Sc2Ga2SbN5 in No. 119 (lattice fixed to that of Sc2Ga2AlN5) was studied in PBEsol, where its mean NN distance equals 1.976 angstrom and its average nearest-neighbor distance at the 4-coordinate Sb site equals 2.171 angstrom. TaNiSi in No. 216 was studied in WC, where its electronic density of states near the Fermi level (within about 0.2 eV) equals 0.724 states/eV per atom and its average vF equals 3.844 10⁵ m/s. Within PBE, a sheet of TaS2 is found to have a vacuum work function of 5.93 eV. CsRbO in F-43m (-0.5% biaxial strain in the (001) plane) was studied in PBEsol, where its frequency of the lowest Γ-point optical mode (negative values denote imaginary frequencies) equals 98.92 1/cm and its ⟨ε∞⟩ equals 4.073. Cu2ScGaO4 in P-3m1 was studied in PBE0, where its calculated minimum direct band gap equals 3.876 eV. Within revPBE+D3(BJ), Cd4SSeTe2 in No. 6 (remark: doubtful: the gap is so narrow that the bands may be inverted) is found to have an electron band mass of 0.06 m₀. Within PBE, IrRhPt6 in No. 187 (under biaxial strain of -1.2% in the (0001) plane) is found to have an electronic density of states near the Fermi level (within about 0.2 eV) of 1.748 states/eV per atom. Within r2SCAN, Na2SnAs2 in No. 72 is found to have a heat of formation of -0.43 eV/atom.